Calculated properties

Calculations on K2P2S6 (Immm) with r2SCAN+rVV10 yield a conduction-band effective mass along c of 0.53 m_e, an electron effective mass along [100] of 0.61 m_e and an electron effective mass along the b axis of 2.3 m_e. Calculations on Sr2NiH6 (Cmce) with r²SCAN yield a conduction-band effective mass along c of 0.37 m_e, an electron effective mass along the b axis of 0.42 m_e and an electron effective mass along [100] of 1.4 m_e. With r²SCAN, we obtain for Cd2Si2AsP3 (C2) a me* (2° from [001]) of 0.30 m_e, an electron effective mass along the b axis of 0.30 m_e and an electron effective mass at 2° from the normal to the bc plane of 0.64 m_e. With r²SCAN, we obtain for K3Cu2MgCl9 (P-3m1) an in-plane (ab) electron effective mass of 0.87 m_e and a conduction-band effective mass along c of 1.3 m_e.